Computed values

According to r²SCAN+rVV10, melt-quenched amorphous germanium-arsenic-selenium (18 at.% Ge, 40 at.% As and 42 at.% Se) (remark: a learned potential made the glass; its conductivities tend to be high) has an amorphous limit of thermal conductivity (Cahill–Pohl) at 300 K of 0.31 W/m-K, a high-T Cahill-Watson-Pohl minimum thermal conductivity of 0.31 W/m-K, a longitudinal acoustic velocity of 2.47 km s⁻¹ and a shear wave velocity of 1.35 km s⁻¹.